Computed values

| crystal | symmetry | method | result |
|---|---|---|---|
| YZrB4 | P6/mmm | Meep, on r2SCAN | wire-grid polarizer extinction ratio at 365 nm 29.4 dB; transmission of the wire grid at 365 nm 65 % |
| La-Pt compound LaPt | Cmcm, no. 63 | r2SCAN | bulk modulus B 90 GPa |